## P-4m2 AlGaAs2(112) [zincblende (110)] on I-42d ZnSnP2(110), fit 3
r2SCAN+rVV10 results
remark: not checked against measurements
barrier height for holes going from AlGaAs₂ to ZnSnP₂: 0.03 eV
barrier height for electrons going from ZnSnP₂ to AlGaAs₂: 0.12 eV

## F-43m CuI(100) on F-43m GaSb(100), fit 2
r2SCAN+rVV10 with HSE06 band edges results
remark: not checked against measurements
barrier height for holes going from CuI to GaSb: -0.35 eV
barrier height for electrons going from GaSb to CuI: 1.59 eV